Simulation summary

NiSbTe [P3m1]
functional: r2SCAN+rVV10
average volume per atom: 22.2 Å^3/atom

Ta4GeP [P4/mcc]
functional: r²SCAN
average volume per atom: 16.1 Å^3/atom